DFT results

* Nb (space group #229), at 4 GPa: PBE D(E) averaged from about 0.2 eV below to about 0.2 eV above EF 1.508 states/eV per atom, average band velocity magnitude at EF 5.637 10⁵ m/s